When a 3-layer stack of InSe in AbbA BccB AbbA stacking (sites lettered from the bottom, anions in capitals) is calculated with optB86b-vdW (remark: not checked against measurements), the atom-averaged electrostatic potential of layer 2 minus that of layer 1 (counting from the bottom) is 6.7 mV and the atom-averaged electrostatic potential of layer 3 minus that of layer 2 (counting from the bottom) is -6.7 mV.
We ran HSE06 on r2SCAN+rVV10 geometries on a 4-layer stack of H-MoTe2 in AbA BcB CaC BcB stacking (sites lettered from the bottom, anions in capitals) (remark: not checked against measurements) and found that its atom-averaged electrostatic potential of layer 2 minus that of layer 1 (counting from the bottom) is -43.5 mV, its atom-averaged electrostatic potential of layer 3 minus that of layer 2 (counting from the bottom) is -50.5 mV and its atom-averaged electrostatic potential of layer 4 minus that of layer 3 (counting from the bottom) is 40.9 mV.
When a 3-layer stack of WS2 in AbA CaC AcA stacking (sites lettered from the bottom, anions in capitals) is calculated with r2SCAN+rVV10 (remark: not checked against measurements), the atom-averaged electrostatic potential of layer 2 minus that of layer 1 (counting from the bottom) is 60.3 mV, the number of electrons transferred per unit area from layer 1 to layer 2 above it is -1.74 ×10¹² cm⁻², the atom-averaged electrostatic potential of layer 3 minus that of layer 2 (counting from the bottom) is -6.9 mV and the number of electrons transferred per unit area from layer 2 to layer 3 above it is 0.07 ×10¹² cm⁻².
We ran rev-vdW-DF2 with spin-orbit coupling on a 5-layer stack of WSe2 in AbA BcB CbC BaB AcA stacking (sites lettered from the bottom, anions in capitals) (remark: not checked against measurements) and found that its atom-averaged electrostatic potential of layer 2 minus that of layer 1 (counting from the bottom) is -41.6 mV, its atom-averaged electrostatic potential of layer 3 minus that of layer 2 (counting from the bottom) is -1.8 mV, its atom-averaged electrostatic potential of layer 4 minus that of layer 3 (counting from the bottom) is -51.8 mV and its atom-averaged electrostatic potential of layer 5 minus that of layer 4 (counting from the bottom) is -61.3 mV.